Within r2SCAN+rVV10, cubic MgPd(100)/sillenite-type Bi<sub>12</sub>SiO<sub>20</sub>(100) is found to have a shortest interatomic distance across the interface of 1.95 Å and an interface dipole barrier of -0.85 eV.
orthorhombic Ag<sub>3</sub>Sn(100)/rhombohedral SrZrN<sub>2</sub>(10-14) was studied in r2SCAN+rVV10, where its shortest interatomic distance across the interface equals 2.18 Å and its interface dipole barrier equals 1.87 eV.